Pb4SeTe2S [Cmmm]
functional: MS2
remark: doubtful: it includes the strain energy of another functional's geometry
energy of mixing from Pb4SeTe3 and Pb4SeS3 in the Cmmm structure: 46.76 meV/atom